{"formula": "amorphous SiO2 on amorphous InGaZnO4 (model 2)", "case": "model's 8 Ga atoms bonded to four O in the amorphous InGaZnO4 in a stack", "xc": "PBEsol on HSE06 geometries", "remark": "atoms' shifts narrowly missed their lab check; one small model of the interface", "average Ga 2p binding-energy shift in the initial-state approximation, referenced to the mean of the gallium atoms inside the amorphous InGaZnO₄ [eV]": -0.05, "min. initial-state Ga 2p CLS (vs. a-InGaZnO₄ interior average) [eV]": -0.43, "max initial-state ΔEB(Ga 2p) relative to the average EB inside the amorphous InGaZnO₄ [eV]": 0.11}
{"formula": "(Ca, V)-codoped w-AlN with Ca on 4.17% and V on 2.08% of cation sites", "case": "stress-free, one quasi-random Al45Ca2VN48 cell", "xc": "r2SCAN+rVV10", "remark": "this method missed its lab check", "high-frequency dielectric constant perpendicular to the c axis": 4.45, "ε∞ parallel to c": 4.68}
{"formula": "amorphous In-Ga oxide (In:Ga = 3:1)", "case": "In atom (bonded to 6 O; to 5 O without the defect; 3.42 Å from the defect) at an O vacancy (charge 0; the missing O was bonded to 3 In and 1 Ga; nearest metals Ga at 1.5 Å, In at 1.8 Å, In at 2.4 Å, In at 3.3 Å and Ga at 3.3 Å)", "xc": "LAK on r2SCAN geometries", "remark": "such values missed their lab check, which had only other elements; a learned potential made the glass; the sign means little, as η is near 1", "¹¹⁵In nuclear quadrupole coupling constant (C_Q) [MHz]": 194}
{"formula": "gas-phase reaction [BH2(NEtMe)]2 → 2 BH2(NEtMe)", "xc": "ωB97M(2)//PBE0-D3(BJ)", "remark": "not checked against measurements", "dissociation enthalpy ΔH at 298 K [kJ/mol]": 84.3}
{"formula": "gaseous SiHCl2Br", "case": "name: bromodichlorosilane", "xc": "CCSD(T)//ωB97X-D3(BJ)", "vertical ionization potential [eV]": 11.30, "adiabatic ionization potential [eV]": 10.85}
{"formula": "gas-phase reaction SnCl3(NMe2) → SnCl3 + NMe2", "xc": "PBE0-D3(BJ)", "remark": "not checked against measurements", "reaction enthalpy for bond cleavage at 298 K [kJ/mol]": 228.3, "reaction entropy at 298 K and 1 bar [J/(mol K)]": 185}
{"formula": "gas-phase reaction MoO2Br → MoO2 + Br", "xc": "a collision-limit estimate on PBE0-D3(BJ) with Lindemann falloff", "remark": "not checked against measurements", "log10 of the upper limit to the rate constant in s⁻¹ at 300 °C in 100 Pa of N₂": -21.4}
{"formula": "Zr₃Al", "sg": "Pm3̄m", "case": "Zr vacancy", "xc": "PBEsol + dilute-defect thermodynamics", "remark": "the same calculation in r2SCAN missed its lab check on diffusion in compounds", "Arrhenius formation energy at 300 °C at exact stoichiometry [eV]": 2.16, "E_f^eff (300 °C, 0.2 at.% excess Al) [eV]": 1.94, "E_f^eff (300 °C, 0.2 at.% excess Zr) [eV]": 2.38}
{"formula": "S at the coincidence interface of Cu(111) with Ta-terminated trigonal Ta2N(0001)", "case": "one solute atom per 0.72 nm², matched at 13:9 surface cells, rotated by 13.9°, Ta2N strained by -1.2% and -1.2%", "xc": "r²SCAN", "remark": "not checked against measurements; an idealized interface, with no sites tried inside the Ta2N; the conductor would break within itself first", "solute segregation energy to the free Ta₂N fracture surface relative to a substitutional site in bulk Cu (negative if bound) [eV]": -4.43}
{"formula": "amorphous In-Ga-Zn oxide (In:Ga:Zn = 4:2:3)", "case": "In atom (bonded to 6 O at 2.10 to 2.29 Å), defect-free, quenched sample 5", "xc": "LAK on r2SCAN geometries", "remark": "such values missed their lab check, which had only other elements; a learned potential made the glass", "¹¹⁵In nuclear quadrupole coupling constant (C_Q) [MHz]": -156}
{"formula": "reaction [Pd(OH)₂(H₂O)₄]²⁺ ⇌ [Pd(OH)₃(H₂O)₃]⁺ + H⁺ in aqueous solution", "xc": "r2SCAN-D4/SMD//B3LYP-D4 with no outer waters and a literature proton hydration energy", "remark": "the same calculation in ωB97M-V/SMD missed its lab check; the method's mean absolute error on like measurements is 4.0 log units", "pKa (25 °C)": -8.7}
{"formula": "LaPd₂Al₃", "sg": "P6/mmm", "case": "r2SCAN structure", "xc": "LAK", "ρ₀λ product along a (constant mean free path approximation) [×10⁻¹⁶ Ω m²]": 10.7, "ρ₀λ product along c (constant mean free path approximation) [×10⁻¹⁶ Ω m²]": 16.0, "resistivity times electron mean free path (same λ for all states, from the directional mean of the conductivity) [×10⁻¹⁶ Ω m²]": 12.0}
{"formula": "bare amorphous InGaZnO4", "case": "O atom (bonded to C; one of 5 alike) of intact adsorbed dicobalt hexacarbonyl tert-butylacetylene, coverage 0.86 per nm²", "xc": "r2SCAN ΔSCF on r2SCAN+rVV10 geometries", "remark": "its lab check passed, but had no case like this; one small patch, and a learned potential made the glass; less sure, as electrons probably drifted into a level that the hole pulls down", "binding energy Eb of the oxygen 1s level with respect to the vacuum level of the surface without adsorbates (calibrated to one measured line) [eV]": 539.42, "O 1s relative binding energy (substrate line set to zero) [eV]": 3.38, "relaxation contribution to the O 1s chemical shift with respect to the substrate peak [eV]": 0.87}
{"formula": "fluorine incorporated in place of oxygen in an amorphous oxide of In, Ga and Zn in the atomic ratio 3:1:1", "case": "at an O site originally bonded to Zn at 1.96 Å, Zn at 2.06 Å, In at 2.08 Å, Zn at 2.14 Å", "xc": "r²SCAN", "remark": "a learned potential made the glass; not checked against measurements; one site in one model", "reaction energy for filling the oxygen vacancy with ½F₂ (charge state 0 → +1, Fermi level at the CBM, negative if favorable) [eV]": -4.71, "reaction energy for filling the oxygen vacancy with ½F₂ (charge state +2 → +1, Fermi level at the CBM, negative if favorable) [eV]": -4.37}
{"formula": "isolated Ru adatom on Ru(0001) with in-surface In at a concentration of 1/4 ML", "xc": "transition-state theory on PBEsol", "remark": "not checked against measurements; the added element's arrangement is assumed", "rate constant k_hop(25 °C) per path, easiest direction [s⁻¹]": 1.3e-12, "rate constant k_hop(100 °C) per path, easiest direction [s⁻¹]": 1e-07, "rate constant k_hop(250 °C) per path, easiest direction [s⁻¹]": 0.041, "rate constant k_hop(400 °C) per path, easiest direction [s⁻¹]": 51}
{"formula": "lone Re adatom on a suspended 1H-MoS₂ sheet, one layer thick, with a 21.8° tilt boundary of pentagons and heptagons with Mo-Mo bonds", "xc": "HSE06+rVV10 on r2SCAN+rVV10 geometries", "remark": "the same calculation in r2SCAN+rVV10 missed its lab check", "energy change from an adatom on the pristine sheet to the most stable site [eV]": -4.93}